We ran DFT-HSE06 on substitutional Ta on the vanadium site (site 4 of 4) in HfV$_{8}$Mo$_{3}$ in P3m1, No. 156 (sublattice concentration 1/24) and found that its substitution energy is 0.65 eV.